First-principles data

BiSbTe$_3$ (P2/m), carbon-on-tellurium substitution, an ordered alloy, on the 1a site with 4 Sb + 2 Bi neighbours at a mean 3.21 Å, with the pure elements as reservoirs by r²SCAN+rVV10 with HSE06 band edges (remark: an unsure finite-size correction; not checked against measurements) => formation energy for E$_F$ in the middle of the band gap 4.42 eV, favored charge state for the Fermi level at the gap center -2 e
ordered Ga$_{0.25}$Al$_{0.75}$P (P$\bar{4}$3m), lead-on-aluminum substitution, an ordered alloy, with the pure elements as reservoirs by r²SCAN with HSE06 band edges (remark: not checked against measurements) => formation energy for E$_F$ in the middle of the band gap 2.30 eV, favored charge state for the Fermi level at the gap center 1 e
stibnite Sb$_2$S$_3$ (Pnma), tantalum-on-antimony substitution, on the 4c site with 5 S neighbours at a mean 2.70 Å, with the pure elements as reservoirs by HSE06 (remark: a lower state may be missing; a hybrid suits this metal reservoir poorly; not checked against measurements) => formation energy for E$_F$ in the middle of the band gap -1.94 eV, favored charge state for the Fermi level at the gap center 2 e, E$_f$(q = +2, E$_F$ = E$_{VBM}$) -3.78 eV, E$_f$(q = +1, E$_F$ = E$_{VBM}$) -2.44 eV, E$_f$(q = -1, E$_F$ = E$_{VBM}$) 0.54 eV, E$_f$(q = -2, E$_F$ = E$_{VBM}$) 2.19 eV
YAl$_3$N$_4$ (Cm), palladium-on-aluminum substitution, an ordered alloy, on the 2a site with 4 N neighbours at a mean 1.95 Å, in the growth that favours it most, with chemical potentials relative to the elements of -0.22 eV for Pd and -2.23 eV for Al by r²SCAN with HSE06 band edges (remark: the host itself is unstable; the chemical potentials are unsure; not checked against measurements) => formation energy for E$_F$ in the middle of the band gap 3.91 eV
ordered In$_{0.5}$Al$_{0.5}$P (P$\bar{4}$m2), hafnium-on-indium substitution, with the pure elements as reservoirs by r²SCAN with HSE06 band edges (remark: not checked against measurements) => formation energy for E$_F$ in the middle of the band gap -0.19 eV, favored charge state for the Fermi level at the gap center 1 e
zinc-blende BP (F-43m), Pd on B's site, with the pure elements as reservoirs by rev-vdW-DF2 with HSE06 band edges (remark: not checked against measurements) => formation energy for E$_F$ in the middle of the band gap 3.83 eV, favored charge state for the Fermi level at the gap center 0.00 e
ordered Mg$_{0.5}$Zn$_{0.5}$Se (P$\bar{4}$m2), boron-on-zinc substitution, an ordered alloy, with the pure elements as reservoirs by rev-vdW-DF2 with HSE06 band edges (remark: not checked against measurements) => formation energy for E$_F$ in the middle of the band gap 2.17 eV, favored charge state for the Fermi level at the gap center 1 e
Si2CN4 (Aea2), Bi on Si's site, with the pure elements as reservoirs by HSE06 (remark: not checked against measurements) => formation energy for E$_F$ in the middle of the band gap 5.24 eV, favored charge state for the Fermi level at the gap center -1 e, E$_f$(q = +1, E$_F$ = E$_{VBM}$) 5.98 eV, E$_f$(q = 0, E$_F$ = E$_{VBM}$) 6.77 eV, E$_f$(q = -1, E$_F$ = E$_{VBM}$) 8.13 eV, E$_f$(q = -2, E$_F$ = E$_{VBM}$) 13.27 eV
ordered Ga$_{0.875}$Al$_{0.125}$As (F$\bar{4}$3m), erbium-on-aluminum substitution, an ordered alloy, with the pure elements as reservoirs by HSE06 (remark: the guest's 4f shell is frozen; not checked against measurements) => formation energy for E$_F$ in the middle of the band gap 0.07 eV, favored charge state for the Fermi level at the gap center 0.00 e, E$_f$(q = 0, E$_F$ = E$_{VBM}$) 0.07 eV
orthorhombic Sb$_2$Se$_3$ (Pnma), carbon interstitial defect, with the pure elements as reservoirs by rev-vdW-DF2 with HSE06 band edges (remark: a lower state may be missing; not checked against measurements) => formation energy for E$_F$ in the middle of the band gap 3.14 eV, favored charge state for the Fermi level at the gap center -2 e
fluorite CeO$_2$, platinum interstitial defect, with the pure elements as reservoirs by r²SCAN with HSE06 band edges (remark: a lower state may be missing; not checked against measurements) => formation energy for E$_F$ in the middle of the band gap 3.29 eV, favored charge state for the Fermi level at the gap center 2 e